Mg diffusion in fcc Al along the Σ3 (112) symmetric tilt grain boundary with tilt axis [1$\bar{1}$0] | r²SCAN (remark: this method missed its lab check) | ΔE for moving the solute from its most stable bulk Al site to the segregation site (negative = downhill): -0.23 eV
cubic diamond (carbon), substitutional magnesium atom paired with a substitutional germanium atom, charge -1, spin 1/2, about Cs symmetry, nucleus: C with 3 C at 1.45 to 1.53 Å and 1 Mg at 1.84 Å, 2.25 Å from the atom with the most spin | r²SCAN on HSE06 geometries | net spin within the atom's Voronoi cell: 0.307 electrons
amorphous Nb2O5, one triplet O2 molecule, at one cell's lowest site, centred 2.36 Å from the nearest atom of the undisturbed glass, closest contact O to O 2.69 Å, at rest | r²SCAN+rVV10 (remark: a learned potential made the glass; the search can miss sites where the gas takes an electron or reacts) | net Bader charge on the molecule: -0.04 e | fraction of the free-molecule spin retained on the molecule: 0.97 | molecular bond length: 1.223 angstrom | greatest distance moved by any atom of the glass: 0.27 angstrom | distortion energy of the glass matrix: 0.09 eV
amorphous oxide of Ga and Zn in the atomic ratio 2:1, 96 O atoms, defect-free, quenched sample 4 | r²SCAN with semicore states (remark: such values missed their lab check; a learned potential made the glass) | average magnitude of the ¹⁷O quadrupole coupling constant C_Q over all O atoms: 4.75 MHz | ¹⁷O QCC C_Q (mean magnitude over the 4 oxygen atoms coordinated to 2 metal centers): 4.87 MHz | ¹⁷O QCC C_Q (mean magnitude over the 80 oxygen atoms coordinated to 3 metal centers): 5.12 MHz | ¹⁷O QCC C_Q (mean magnitude over the 12 oxygen atoms coordinated to 4 metal centers): 2.31 MHz
Zn$_7$MgSe$_8$ in F$\bar{4}$3m, scandium-on-magnesium substitution, an ordered alloy | DD-RSH-CAM (remark: this method missed its lab check on levels) | emission linewidth at room temperature for hole capture by the 0 charge state: 0.30 eV
MoP in P-6m2, Cd migration by the vacancy mechanism, on P's site, paired with a vacancy of P | optB86b-vdW on r²SCAN geometries (remark: not checked against measurements) | binding energy of the solute–vacancy pair (positive values mean binding): 0.06 eV
pristine CoSi$_2$(111) terminated by a complete Si–Co–Si triple layer, surface Si atom (bonded to 4 Co and 2 Si, and to P of the adsorbate; 1.5 Å below the adsorbate-free surface's top heavy atom) beside reacted PCl3 (split into P (on Co and Si), 2 × Cl (on Si) and Cl (on Co and Si)), coverage 0.91 per nm² | RPBE ΔSCF on r²SCAN+rVV10 geometries (remark: its lab check passed, but had no case like this; other products may be lower) | Si 2p3/2 binding energy (referenced to the Fermi level, calibrated to one measured line): 99.65 eV | ΔE$_B$(Si 2p3/2) relative to the substrate line: 0.15 eV
surface reaction Mo(PF$_3$)$_5$* → Mo(PF$_3$)$_4$* + PF$_3$* on tetragonal MoSi$_2$(110) (Mo/Si termination) | RPBE//rev-vdW-DF2 (remark: this method puts whole depositions too far uphill) | reaction energy for separately adsorbed reactants and products: -1.95 eV
InPd$_2$ in Pnma, (011) top surface, current in that plane and perpendicular to [100], single crystal with fully diffuse surfaces | r²SCAN + a Boltzmann size-effect model (remark: not checked against measurements; its bulk resistivity comes from a calculation that missed its lab check) | film resistivity ρ at t = 5 nm, T = 295 K: 21.4 uOhm cm | film resistivity ρ at t = 10 nm, T = 295 K: 14.8 uOhm cm | film resistivity ρ at t = 20 nm, T = 295 K: 11.2 uOhm cm
β-Si$_3$N$_4$(0001) carrying 6.0 F nm⁻² and 6.0 NH nm⁻², Ta atom (bonded to 5 Cl, and to F of the surface) of intact adsorbed TaCl5, coverage 0.67 per nm² | r²SCAN ΔSCF on r²SCAN+rVV10 geometries (remark: its lab check passed, but had no case like this; its calibration, in a metal, may not carry over; less sure, as electrons probably drifted into a level that the hole pulls down; less sure for a transition metal in a compound) | E$_B$(Ta 4f7/2) (adsorbate-free surface E$_{vac}$ = 0, calibrated to one experimental line): 32.82 eV
amorphous oxide of In and Zn in the atomic ratio 2:1, O atom (bonded to 4 In; 2.60 Å from the defect) at interstitial H (charge +1; as a hydroxyl; nearest metals Zn at 2.3 Å, In at 2.6 Å, In at 2.7 Å, In at 2.7 Å and In at 2.8 Å) | r²SCAN (remark: such values missed their lab check; a learned potential made the glass; the structure isn't a minimum in HSE06) | ¹⁷O quadrupolar coupling constant C_Q: 3.05 MHz | quadrupolar asymmetry: 0.80
Mn-doped Si (Fd-3m, 3.9×10²⁰ cm⁻³, 0.781 at.% substitutional Mn), periodic array of neutral dopants, at the undoped r2SCAN lattice, no spin-orbit coupling | r²SCAN (remark: not checked against measurements; the valence band edge is ill-defined) | theoretical mean energy of the 2nd-lowest spin-majority impurity band within the band gap above the VB edge: 0.49 eV | theoretical bottom of the second-lowest majority-spin impurity band in the gap above the valence band edge: 0.31 eV | theoretical top of the second-lowest majority-spin impurity band in the band gap, measured from the valence-band maximum: 0.67 eV | filling fraction of the second-lowest in-gap impurity band in the majority-spin channel: 5 % | localisation on Mn of the next-to-lowest majority-spin impurity band in the gap: 27 % | share of the second-lowest majority-spin intragap impurity band carried by the host atoms adjacent to the Mn dopant: 26 %